Task: estimate the HSE06+D3(BJ) result for triclinic Al3As6Ga2In (P1) (remark: doubtful: it includes the strain energy of another functional's geometry).
Answer: excess enthalpy over a mechanical mixture of Cc In2GaAs3 and Cc Al2GaAs3 3.638 meV atom⁻¹

Task: estimate the LAK result for triclinic AlAs6Ga2In3 (P1) (remark: doubtful: it includes the strain energy of another functional's geometry).
Answer: excess enthalpy over a mechanical mixture of Cc In2GaAs3 and Cc Al2GaAs3 8.962 meV atom⁻¹